Within PET-OMat-S (machine-learned potential), NiAu₄Zn₃ intermetallic in P4/mmm (remark: without LO-TO splitting) is found to have a highest optical phonon frequency at Γ of 180 cm⁻¹.
Fe₂Pt₃Ni intermetallic in P4/mmm was studied in DFT (PBEsol) (remark: without LO-TO splitting), where its highest optical phonon frequency at Γ equals 266 cm⁻¹.
Ra2Sn in Fm-3m was studied in DFT (PBEsol) (remark: without LO-TO splitting), where its highest optical phonon frequency at Γ equals 87 cm⁻¹.
the scandium iridium silicide Sc₄Ir₂Si in R3̄m was studied in MACE-MPA-0 (machine-learned potential) (remark: without LO-TO splitting), where its highest optical phonon frequency at Γ equals 268 cm⁻¹.
Within DFT (PBEsol), Ti₄SiC₂As in P6̄m2 (remark: without LO-TO splitting) is found to have a highest optical phonon frequency at Γ of 628 cm⁻¹.
the scandium hafnium nitride ScHf₄N₄ in I4/m was studied in DFT (PBEsol) (remark: without LO-TO splitting), where its highest optical phonon frequency at Γ equals 563 cm⁻¹.
NaIBr₂ in P6₃/mmc was studied in DFT (PBEsol) (remark: without LO-TO splitting), where its highest optical phonon frequency at Γ equals 211 cm⁻¹.
the tantalum iridium oxide TaIrO₄ in C2/m was studied in DFT (PBEsol) (remark: without LO-TO splitting), where its highest optical phonon frequency at Γ equals 952 cm⁻¹.
Within DFT (PBEsol), Nb2BAs in P63/mmc (remark: without LO-TO splitting) is found to have a highest optical phonon frequency at Γ of 622 cm⁻¹.
Within SevenNet-0 (machine-learned potential), the cesium potassium chromium bromide Cs₂KCrBr₆ in Fm3̄m (remark: without LO-TO splitting) is found to have a highest optical phonon frequency at Γ of 246 cm⁻¹.
V3AgS6 in R-3 was studied in DFT (PBEsol) (remark: without LO-TO splitting), where its highest optical phonon frequency at Γ equals 460 cm⁻¹.
TiTaCo₂ intermetallic in P4/mmm was studied in EAM (force field) (remark: without LO-TO splitting), where its highest optical phonon frequency at Γ equals 290 cm⁻¹.